Compound & Space group & System & Functional & Remark & E$_{vac}$ − E$_{VBM}$ [eV] \\
\hline
rhombohedral H$_{3}$OBr & No. 160 & atomically thin sheet, 3 layers thick & HSE06+D3 & doubtful & 8.44 \\
monoclinic LiCaGaN$_{2}$ & No. 14 & (010) slab, 6.9 Å thick film & HSE06 & - & 4.50 \\